thortveitite-type yttrium disilicate, (110) facet, 10.7 Å film | PBE0@PBE | calculated band gap: 6.71 eV